formula & symmetry & case & experiment & functional & remark & result \\
\hline
BiSbSe$_3$ & C2/m & - & - & PBE+D3(BJ) & - & atomic volume 26.7 Å³/atom \\
VNbHf$_2$O$_8$ & Cmm2 & -1% strain applied along the [100] axis & - & PET-OMat-S (machine-learned potential) & - & E$_{strained}$ − E$_{unstrained}$ 1.525 meV/atom; uniaxial stress σ (positive in tension) -3.968 GPa \\
Ni$_2$PdPt & C2/m & +2% strain applied along the [100] axis & - & WC & - & density of states N(E) averaged over approximately E$_F$ ± 0.2 eV 1.511 states/eV per atom; average electron speed at the Fermi level 2.614 10⁵ m/s; spin polarisation in the vicinity of the Fermi level -70.89 %; largest atomic spin magnetic moment 0.832 μ_B \\
W4MoN5 & Cm & +2% uniaxial strain along [100], other dimensions held & - & PET-MAD-S 1.6 (machine-learned potential) & - & E$_{strained}$ − E$_{unstrained}$ 6.728 meV/atom; uniaxial stress σ (positive in tension) 10.41 GPa \\
ordered WSe$_{0.5}$Te$_{1.5}$ & P3m1 & +2.4% equibiaxial strain in (0001) & - & LDA & - & E$_{strained}$ − E$_{unstrained}$ 14.38 meV/atom; average of the two in-plane principal stresses (tension taken as positive) 4.144 GPa \\
Fe$_3$SeO$_6$ & R3 & - & - & PET-OMat-S (machine-learned potential) & - & lowest q = 0 optical phonon frequency ν$_{opt}$ (minus sign if imaginary) 124.6 1/cm \\
ordered Mg$_{0.5}$Zn$_{0.5}$O & P3m1 & +1% equibiaxial strain in (0001) & Mg0.5Zn0.5O (alloy): band gap = 4.5 eV (film, metastable solid solution) & PBE+D3 & - & computed electronic band gap 1.78 eV \\
NbAgS$_3$ & R3c & - & - & HSE06@PBE & - & computed electronic band gap 1.02 eV \\
SnCu$_2$Au & F$\bar{4}$3m & - & - & PBE & - & atomic volume 16.6 Å³/atom \\
w-BN & P63mc & - & BN (phase not stated): band gap = 6.4 eV (300 K, indirect) & GW (G0W0 from PBE) & - & computed electronic band gap 6.73 eV \\
Zr2Ni & I4/mcm & - & - & TPSS & - & density of states N(E) averaged over approximately E$_F$ ± 0.2 eV 1.000 states/eV per atom \\
H$_2$TaSbS$_6$ & R3 & - & - & LDA & doubtful: it relaxed to a cell whose proportions differ from the given one's by over 8% & density of states N(E) averaged over approximately E$_F$ ± 0.2 eV 0.438 states/eV per atom \\